When alpha-BeCl₂ in Ibam is calculated with PBEsol, the hole mass (harmonic mean over directions) is 2.975 m_e.

When Rb₂CsScF₆ in I4/m (+2.4% biaxial strain in the (110) plane, other dimensions held) is calculated with LAK (remark: doubtful), the hole mass (harmonic mean over directions) is 4.368 m_e.